Calculated properties

Calculations on C5H16Cl2MgO9P2 (P-1) with r2SCAN+rVV10 shifted to the HSE06 gap yield a refractive index at long wavelengths of 1.58, an electronic permittivity of 2.50, a refractive index at 589 nm of 1.59, a birefringence at long wavelengths of 0.072, a birefringence at 589 nm of 0.075 and a Abbe number of 64.
Calculations on MgCa3O4 (P4/mmm) with r2SCAN shifted to the HSE06 gap yield a refractive index at long wavelengths of 1.80, an electronic permittivity of 3.25, a refractive index at 589 nm of 1.83, a birefringence at long wavelengths of 0.005, a birefringence at 589 nm of 0.005 and a Abbe number of 45.
Calculations on Mg3MnO8B2 (C2/m) with r2SCAN+U shifted to the HSE06 gap yield a refractive index at long wavelengths of 1.99, an electronic permittivity of 3.97, a refractive index at 589 nm of 2.13, a birefringence at long wavelengths of 0.124, a birefringence at 589 nm of 0.190 and a Abbe number of 7.3.
With r2SCAN shifted to the HSE06 gap, we obtain for Pt3TlO4 (Fm-3m) a refractive index at long wavelengths of 3.08, an electronic permittivity of 9.47, a refractive index at 589 nm of 3.59, an onset of direct absorption at 1 per μm of 2.39 eV, a calculated onset above band gap of 0.00 eV and an onset of direct absorption at 10 per μm of 2.64 eV.